Compound  Symmetry  Case  Functional  Remark  E_vac − E_CBM [eV]
CuSbS3  R-3  (01-12) surface, ending in S over Sb, from the bulk band edges  r2SCAN+rVV10  -  5.09
Nb2Ru3Ge2  #160  (10-11) facet, terminated by a half-occupied layer of Ge, with Nb beneath, from the bulk band edges  HSE06  -  3.36
MgZn3F8  #8  (100) facet, F-terminated, with Zn and 2 F beneath, from the bulk band edges  r2SCAN  -  3.50
Sr3MgGe2  #72  (010) facet, Sr-terminated, with Ge beneath, from the bulk band edges  HSE06  -  1.75
RbNaTiO3  #15  (101) facet, O-terminated, with RbNaTiO beneath, from the bulk band edges  HSE06  -  0.85
Ag2SiS3  #14  (001) facet, terminated by a half-occupied layer of Ag, with 2 S, Ag, S, 2 Si, S, Ag, 2 S and 2 Ag beneath, from the bulk band edges  HSE06  -  3.56
Ni(VO)2(PO4)2  #14  (010) facet, terminated by a half-occupied layer of O, with V beneath, from the bulk band edges  r2SCAN+U  -  4.51
Lu2ZnO4  #12  (311) facet, terminated by 2 Lu, with ZnO4 beneath, from the bulk band edges  HSE06  -  1.63
CrGeTe3  #148  (0001) facet, terminated by 3 Te, with Ge beneath, from the bulk band edges  r2SCAN+rVV10  -  4.67
BaSc2Si3O10  #11  (001) facet, terminated by 2 O (out of BaO2), with Ba (out of BaO2) and Si2O2 beneath, from the bulk band edges  HSE06  -  0.79
Sr3CoIrO6  R-3c  (10-11) surface, ending in Sr over O, from the bulk band edges  HSE06  -  2.61
KDy(C2O4)(SO4)·H2O  #14  (001) facet, O-terminated, with 2 H (out of DyH2), O, S, 2 O, O, Dy (out of DyH2) and O beneath, from the bulk band edges  HSE06  4f levels left out  3.82
Mg2Cd2Te3Se  #5  (11-1) facet, MgCdTeSe-terminated, with CdTe beneath, from the bulk band edges  HSE06  -  3.84
cubic K2TeCl6  #225  (211) facet, terminated by a half-occupied layer of Cl, with KTeCl (out of K2TeCl2) and 4 Cl beneath, from the bulk band edges  r2SCAN+rVV10  -  3.69
CaCO3  P-1  (10-1) surface, ending in 2 O over C, from the bulk band edges  r2SCAN  -  1.21
Na4FeO4  #2  (001) facet, Na-terminated, with O beneath, from the bulk band edges  r2SCAN+U  -  2.52